Computed values

Mn3Fe2IrSi6 (space group C2/m) | r2SCAN meta-GGA | average distance from the Fe site to its 14 nearest neighbors 2.563 angstrom